Computed values

PBEsol on HSE06 geometries predicts that Sb on Ge's site next to a vacancy of Ge in diamond-cubic Ge (Fd-3m) (at the measured lattice, charge -2, spin 1/2, about Cs symmetry, nucleus: Ge with 4 Ge at 2.46 to 2.52 Å, 4.46 Å from the atom with the most spin, mean of 2 alike) (remark: probably depends on the cell's size; the isotropic part lacks core polarization) has a ⁷³Ge Fermi contact hyperfine interaction of -3.97 MHz and a ⁷³Ge dipolar hyperfine constant T (A∥ = a_iso + 2T) of -0.73 MHz.